First-principles data

## rhombohedral Fe<sub>12</sub>GaSi<sub>3</sub> (R-3m)
r2SCAN results
mean Bader basin volume (Fe): 10.9 Å³
mean Bader basin volume (Ga): 12.4 Å³
mean Bader basin volume (Si): 12.8 Å³